First-principles data

optB88-vdW predicts that a free-standing 2D crystal of Hf₄Se₄Te₃S (P3m1) (2 layers thick) (remark: doubtful) has a work function of 5.14 eV. GGA-PBE predicts that the (111) surface plane of L12 Fe₃Ni (6.2 Å thick film) has a work function of 4.79 eV. r²SCAN gives the (11-20) surface of PtHg2GaPb2 (R-3m) (4.7 Å film) a work function of 3.90 eV. WC predicts that the (001) surface plane of TiTa₂Si₆ (C222) (6.6 Å thick film) has a work function of 4.07 eV. GGA-PBE gives the (110) surface of MnPtSb (F-43m) (6.6 Å film) a work function of 4.54 eV. GGA-PBE gives a free-standing 2D crystal of MoReS₄ (Pm) (2 layers thick) a work function of 4.45 eV. GGA-PBEsol gives the (112̄0) surface plane of CoFe (P6̄m2) (3.6 Å thick film) a work function of 4.26 eV. r²SCAN predicts that the (101) surface plane of Th₂Cu (I4/mcm) (6.7 Å thick film) has a work function of 3.18 eV.